Calculated properties

crystal; space group; system; method; remark; substitution energy [eV]
Ag2InBSe4; I-4; Ga substituting for In, 1 in 4; DFT (r2SCAN); -; -0.01
hexagonal B2Nb; -; Pd-for-Nb substitution, substitution level 1/8; DFT-PBEsol; -; 3.46
ordered HfIrCoIn0.5Al0.5; No. 115; Zn-for-Co substitution, substitution level 1/8; DFT-PBEsol; doubtful; 0.45
HgSe3Zn2; No. 9; S-for-Se substitution (site 2 of 3), substitution level 1/18; DFT-PBEsol; -; -0.16
La2MgSn9; No. 123; As-for-Sn substitution (site 3 of 4), substitution level 1/18; DFT (r2SCAN); -; -0.09
ordered Hf1.5Zr1.5CN2; No. 156; O-for-C substitution (next to 6 Zr), substitution level 1/6; DFT-PBEsol; -; -3.66
MnNiZn6; No. 123; Cu-for-Ni substitution, substitution level 1/4; SevenNet-0 (machine-learned potential); -; 0.40
LaPPd5; No. 123; Ba-for-La substitution, substitution level 1/4; DFT (r2SCAN); -; 1.91
TiIr2Al8; Immm; Au substituting for Ir, 1 in 6; DFT-PBEsol; -; 1.21
Al2C3Ta2Ti3; No. 160; Sn-for-Al substitution (next to 6 Al, 3 Ta and 3 Ti), substitution level 1/8; SevenNet-l3i5 (machine-learned potential); -; 0.26
Pt4SSe6Te; P1; As substituting for S, 1 in 4; SevenNet-0 (machine-learned potential); doubtful: it includes the strain energy of another functional's geometry; 0.04
InPd5Se; No. 123; Te-for-Se substitution, substitution level 1/4; DFT-PBEsol; -; -0.09
HfZr3S4Se4; P3; P substituting for S (next to 1 Hf and 2 Zr), 1 in 12; DFT-PBEsol; doubtful: it includes the strain energy of another functional's geometry; 2.20
Ga3AlNAs3; Pmm2; Cd substituting for Ga (site 3 of 3), 1 in 12; SOGGA11; doubtful: it includes the strain energy of another functional's geometry; 0.68
Cu4RbSe3; No. 123; Au-for-Cu substitution, substitution level 1/16; vdW-DF3-opt2; doubtful: it includes the strain energy of another functional's geometry; 0.55
SC16 AsGa; -; Ir-for-Ga substitution, substitution level 1/16; SevenNet-0 (machine-learned potential); -; 0.59
CdGeP2 chalcopyrite; -; Si-for-P substitution, substitution level 1/16; DFT (LDA); doubtful: it includes the strain energy of another functional's geometry; 1.44
PdS8Ti4; No. 12; Br-for-S substitution (site 1 of 3), substitution level 1/16; r²SCAN+SOC; doubtful: it includes the strain energy of another functional's geometry; 0.12
O6ScY3; No. 148; Ir-for-Sc substitution (site 1 of 2), substitution level 1/4; DFT-PBEsol; -; 7.77
Pb7S3Se4; No. 8; Cl-for-Se substitution (site 1 of 4), substitution level 1/12; vdW-DF-C09; doubtful: it includes the strain energy of another functional's geometry; -0.47
PtCu3Zn4; Pmma; Ga substituting for Zn (site 2 of 2), 1 in 16; hybrid DFT (HSE06); -; -0.16
BaNSnSr2; No. 10; Y-for-Ba substitution, substitution level 1/6; SevenNet-0 (machine-learned potential); -; -1.15
GaLaRh; No. 129; Zn-for-Ga substitution, substitution level 1/8; DFT-PBEsol; -; 0.84
ordered Ba0.5Sr0.25Ca0.25Se; No. 10; As-for-Se substitution (next to 3 Ba, 2 Ca and 1 Sr), substitution level 1/24; r²SCAN+D3(BJ)-ATM; doubtful: it includes the strain energy of another functional's geometry; 3.06